Simulation summary

Formula, System, Theory, Remark, Bader charge of Zn (ground state) [e]
hydroxyl-terminated wurtzite ZnO(0001) with bridging OH at a surface density of 5.6 nm⁻², "surface Zn atom (bonded to 3 O, and to N of the adsorbate; 1.1 Å below the adsorbate-free surface's top heavy atom) beside the adsorbed product of the step O-H* + In(NMe2)3 → O-In(NMe2)2* + HNMe2, adsorbed at an areal density of 0.92/nm²", r2SCAN on r2SCAN+rVV10 geometries, the slab has an unscreened polarization field; the product may have lower forms, 1.24